Simulation summary

Formula & Case & Theory & Remark & Share of the named motion in the band [%] \\
\hline
amorphous SiO2 with 4.1 OH per nm² & band of the bend of OH bonded to Si (mixed with the Si-O stretch of OH bonded to Si; the lower in wavenumber of 2 such; one mode per cell) at the reacting site before the step O-H* + O-SiH3* → (O)2SiH2* + H2 (earlier: SiH3(NiPr2) binds at O-H and loses NiPr2 as HNiPr2), 1.5 nm² cell & r2SCAN+rVV10 & one small patch, and a learned potential made the glass & 42 \\